DFT results

Rh10ScZr in C2/m
functional: TM
remark: doubtful: it includes the strain energy of another functional's geometry
mixing energy relative to ZrRh5 and ScRh5 in the Cmmm structure: 1.058 meV per atom